DFT results

Hf(NMe2)4 adsorbed on hydroxylated bixbyite In2O3(111), with 3.4 bridging OH per nm², coverage 0.56 × 10¹⁴ cm⁻², molecular state by r2SCAN+rVV10 (remark: at best metastable, as a reacted form is lower in r2SCAN+rVV10; a bond of the surface opens) => shortest bond from adsorbate N to surface In 2.28 Å, shortest bond from adsorbate Hf to surface O 2.21 Å, largest change in Hf-N bond length on adsorption 0.207 Å, largest change in C-N bond length on adsorption 0.028 Å, largest change in C-H bond length on adsorption -0.013 Å